First-principles data

When Y2Pd6PS7 (Cm) (close pair) is calculated with r2SCAN meta-GGA, the shortest P···P pair distance d_min is 3.354 Å.

When a neutral O interstitial defect in Ta13W3 (Amm2, no. 38) (in the tantalum-rich limit, using a cell of 32 atoms) is calculated with GGA-PBEsol, the energy of formation is -3.72 eV.

When a (1 0 0) slab of ScMnPt2 (I4/mmm, no. 139) (4.1 Å thick) is calculated with r2SCAN meta-GGA, the vacuum work function is 4.04 eV.

We ran r2SCAN+SOC on Ta incorporated on the Y sublattice in YB4 (P4/mbm, no. 127) (substitution level 1/8) (remark: doubtful: it includes the strain energy of another functional's geometry) and found that its substitutional energy is 4.09 eV.